First-principles data

GGA-PBEsol run on NbO in Pm-3m, +1% [111] uniaxial strain, lateral dimensions fixed finished: ρ_0 × λ (∥ c) = 10.38 10⁻¹⁶ Ω m², strain energy = 1.572 meV/atom, uniaxial stress σ (positive in tension) = 4.055 GPa
r²SCAN run on Rh2Zr in P63/mmc finished: ρ_0 × λ (∥ c) = 9.977 10⁻¹⁶ Ω m²
r²SCAN run on ScTa3Zr2 in P-62m finished: ρ_0 × λ (∥ c) = 8.561 10⁻¹⁶ Ω m²
GGA-PBEsol run on GeTi2 in P4/nmm finished: ρ_0 × λ (∥ c) = 27.01 10⁻¹⁶ Ω m², structural energy difference relative to the P-62m form = 28.99 meV/atom
GGA-PBEsol run on AgMgZr4 in P4/mmm, using the MgZr4Cu cell parameters finished: ρ_0 × λ (∥ c) = 20.00 10⁻¹⁶ Ω m²
r²SCAN run on MgSi2SrZn in I-4m2 finished: ρ_0 × λ (∥ c) = 41.80 10⁻¹⁶ Ω m²
GGA-PBEsol run on MoZr2 in P-3m1, using the Ta2Mo cell parameters finished: ρ_0 × λ (∥ c) = 6.899 10⁻¹⁶ Ω m²
GGA-PBEsol run on Al2CdZn2 in I4/mmm, using the Zn2InAl2 cell parameters finished: ρ_0 × λ (∥ c) = 8.925 10⁻¹⁶ Ω m²
r²SCAN run on PdRuSc2 in P4/mmm, using the Sc2RuNi cell parameters finished: ρ_0 × λ (∥ c) = 14.67 10⁻¹⁶ Ω m²
r²SCAN run on Ir3Li in P4/mmm finished: ρ_0 × λ (∥ c) = 9.214 10⁻¹⁶ Ω m²
r²SCAN run on CaRh2GaSi in I4mm finished: ρ_0 × λ (∥ c) = 11.22 10⁻¹⁶ Ω m²
r²SCAN run on GaGe5 in P-6m2 finished: ρ_0 × λ (∥ c) = 6.388 10⁻¹⁶ Ω m²
GGA-PBEsol run on AgSn2 in I4/mcm, on the lattice of AgIn2 finished: ρ_0 × λ (∥ c) = 9.863 10⁻¹⁶ Ω m²
GGA-PBEsol run on AlLa3Y2 in P4/mmm finished: ρ_0 × λ (∥ c) = 23.73 10⁻¹⁶ Ω m²
r²SCAN run on As2MoSi2Ta in P4mm finished: ρ_0 × λ (∥ c) = 29.11 10⁻¹⁶ Ω m²
r2SCAN+rVV10 run on Cu5Ni in P-6m2 finished: ρ_0 × λ (∥ c) = 11.05 10⁻¹⁶ Ω m²